Crystal  Space group  System  Functional  Result  observed
GaAl2B3N6  Cm  +1.5% uniaxial strain along [010]  PBE+D3(BJ)  cell parameter a 11.00 Å; cell length b 2.747 Å; unit-cell parameter c 8.461 Å; mass density 3.694 g cm⁻³; mean nearest-neighbor separation 1.616 Å; min. B–1NN distance 1.446 Å  -
W2MoO9  P-3m1  -  DFT (PBE)  cell parameter a 5.416 Å; unit-cell parameter c 6.631 Å; mass density 5.990 g cm⁻³; mean nearest-neighbor separation 1.912 Å; min. W–1NN distance 1.917 Å; first-shell W bond distance (max.) 1.918 Å  -
AuAg2Cu2In7 intermetallic  P2  at 2 GPa  DFT (r2SCAN)  cell parameter a 5.310 Å; cell length b 9.529 Å; unit-cell parameter c 5.395 Å; mass density 9.291 g cm⁻³; mean nearest-neighbor separation 2.775 Å; min. Au–1NN distance 2.806 Å  -
Fe7Co intermetallic  C2/m  +3% uniaxial strain along [001]  DFT (PBE)  cell parameter a 4.901 Å; cell length b 15.96 Å; unit-cell parameter c 2.536 Å; mass density 8.022 g cm⁻³; mean nearest-neighbor separation 2.446 Å; min. Co–1NN distance 2.446 Å  -
tungsten molybdenum cobalt carbide (W2MoCo20C6)  Fm-3m  -  DFT (PBE)  cell parameter a 10.38 Å  -
α-Ti  -  -  DFT (r2SCAN)  cell parameter a 2.936 Å; unit-cell parameter c 4.635 Å; mass density 4.594 g cm⁻³; mean nearest-neighbor separation 2.871 Å  a = 2.95, c = 4.688 Å (A3 (hcp)), density = 4.5 g/cm³ (298 K)
Mg4NSbBr2  I-4m2  -  DFT (PBEsol)  cell parameter a 5.281 Å; unit-cell parameter c 11.95 Å; mass density 3.915 g cm⁻³; mean nearest-neighbor separation 2.449 Å  -
ordered Ba0.5Ca0.5WO4  I-4  at 5 GPa  DFT (r2SCAN)  cell parameter a 5.379 Å; unit-cell parameter c 11.66 Å; mass density 6.625 g cm⁻³; mean nearest-neighbor separation 1.907 Å; min. Ba–1NN distance 2.610 Å; first-shell Ba bond distance (max.) 2.641 Å  -